Within LAK on r2SCAN geometries, the metal atom (of those within 4 Å) whose 1s level changes most at interstitial H (charge +1) in amorphous indium gallium zinc oxide with an atomic ratio of In:Ga:Zn = 1:3:6 (remark: such values missed their lab check; a learned potential made the glass; some sites aren't minima in HSE06; some sites include a lasting rearrangement of the glass) is found to have a size of the quadrupole coupling C_Q of ⁶⁷Zn (mean over the 3 sites where it's bonded to 5 O) of 15.5 MHz.
The nearest metal to an H on metal at interstitial H (charge -1) in amorphous Ga-Zn mixed oxide with a molar Ga-to-Zn ratio of 5:1 was studied in LAK on r2SCAN geometries (remark: such values missed their lab check; a learned potential made the glass; some sites include a lasting rearrangement of the glass; most sites probably have a lower form), where its size of the quadrupole coupling C_Q of ⁶⁷Zn (mean over 6 sites where that is Zn) equals 18.1 MHz, its size of the quadrupole coupling C_Q of ⁶⁷Zn (lowest of 6 sites where that is Zn) equals 9.1 MHz, its size of the quadrupole coupling C_Q of ⁶⁷Zn (highest of 6 sites where that is Zn) equals 26.0 MHz, its scatter (1σ) of the size of the quadrupole coupling C_Q of ⁶⁷Zn (over 6 sites where that is Zn) equals 5.8 MHz, its size of the quadrupole coupling C_Q of ⁷¹Ga (mean over 26 sites where that is Ga) equals 22.3 MHz and its size of the quadrupole coupling C_Q of ⁷¹Ga (lowest of 26 sites where that is Ga) equals 5.0 MHz.
The metal atom (of those within 4 Å) whose 1s level changes most at an O vacancy (charge +2) in amorphous In-Zn mixed oxide with a molar In-to-Zn ratio of 2:1 was studied in HSE06 on r2SCAN geometries (remark: such values missed their lab check; a learned potential made the glass; some sites include a lasting rearrangement of the glass), where its size of the quadrupole coupling C_Q of ⁶⁷Zn (mean over 11 sites where that is Zn) equals 37.8 MHz, its size of the quadrupole coupling C_Q of ⁶⁷Zn (lowest of 11 sites where that is Zn) equals 14.1 MHz, its size of the quadrupole coupling C_Q of ⁶⁷Zn (highest of 11 sites where that is Zn) equals 60.6 MHz, its scatter (1σ) of the size of the quadrupole coupling C_Q of ⁶⁷Zn (over 11 sites where that is Zn) equals 16.7 MHz, its size of the quadrupole coupling C_Q of ⁶⁷Zn (mean over the 5 sites where it's bonded to 3 O) equals 52.2 MHz and its size of the quadrupole coupling C_Q of ⁶⁷Zn (mean over the 5 sites where it's bonded to 4 O) equals 27.7 MHz.